Ta on Ru's site in amorphous Ru70Ta30, mean over sites / RPBE on r²SCAN geometries (remark: the same calculation in r2SCAN missed its lab check; a learned potential made the glass; only 1 site gave a value; sites were chosen for an easy hop of the host's atom) / vacancy-hop activation energy relative to Ru self-diffusion (migration barrier difference minus binding energy) -0.35 eV